When Sn5Fe [I4/mcm, No. 140] is calculated with PBEsol, the bulk modulus B is 64 GPa.

We ran PET-MAD-S 1.6 (machine-learned potential) on Ga2AlSbSe3 [Cm] and found that its bulk modulus B is 32 GPa.

When Sc3Ni2Ag [P4/mmm] (on the lattice of Sc3Pd2Ag) is calculated with PBEsol, the bulk modulus B is 72 GPa.

When PbCa3Se4 [P4/mmm, No. 123] is calculated with PBEsol, the bulk modulus B is 53 GPa.

We ran MACE-MPA-0+D3(BJ) (machine-learned potential) on AlScHgSe2Te2 [C2, No. 5] and found that its bulk modulus B is 28 GPa.

We ran MACE-MPA-0 (machine-learned potential) on beta-cristobalite silicon dioxide [I-42d, No. 122] and found that its bulk modulus B is 25 GPa. Measurements on SiO2 (amorphous) find a bulk modulus of 36 GPa (adiabatic).

When Al2Ru [Fm-3m, No. 225] (using the PtAl2 cell parameters) is calculated with LDA, the bulk modulus B is 108 GPa.

When AlIrNbLi [F-43m, No. 216] is calculated with WC, the bulk modulus B is 178 GPa.

When Ni5Ti [C2/m, No. 12] is calculated with PET-OMat-S (machine-learned potential), the bulk modulus B is 191 GPa.

We ran PBEsol on KTO [Cmmm, No. 65] and found that its bulk modulus B is 141 GPa. As measured, KTaO3 (cubic perovskite, Pm-3m) has a bulk modulus of 235 GPa (adiabatic).

We ran BEEF-vdW on CuNi3O [Pm-3m, No. 221] and found that its bulk modulus B is 154 GPa.

When FeYSr2O6 [Fm-3m, No. 225] is calculated with MACE-MPA-0+D3(BJ) (machine-learned potential), the bulk modulus B is 125 GPa.

When SrGeP2O8 [C2/m] is calculated with r2SCAN, the bulk modulus B is 88 GPa.

When RbTlSc2Se4 [P-6m2] (on the lattice of RbTlSc2S4) is calculated with PBEsol, the bulk modulus B is 77 GPa.

We ran MACE-MPA-0 (machine-learned potential) on Pb2FeSeTe2 [C2/m, No. 12] and found that its bulk modulus B is 41 GPa.

We ran EAM (force field) on ZrTa2W8 [C2/m] and found that its bulk modulus B is 258 GPa.

When Ga4Al4P5As3 [Pmm2] is calculated with SevenNet-0 (machine-learned potential), the bulk modulus B is 75 GPa.

When MoCsSO6 [P312, No. 149] is calculated with MACE-MPA-0 (machine-learned potential), the bulk modulus B is 44 GPa.

We ran PBEsol on CsAg2Br3 [Cmcm] and found that its bulk modulus B is 12 GPa.

We ran SevenNet-0 (machine-learned potential) on Ni4Nb [I4/m, No. 87] and found that its bulk modulus B is 213 GPa.

We ran EAM (force field) on PdCu4 [C2/m] and found that its bulk modulus B is 126 GPa.

When Al2CaAs2 [P63/mmc, No. 194] is calculated with PBEsol, the bulk modulus B is 62 GPa.

We ran PBEsol on GaInCu2S4 [I-42m, No. 121] and found that its bulk modulus B is 82 GPa.

When ZnPd [Pmmn, No. 59] is calculated with PBEsol, the bulk modulus B is 150 GPa.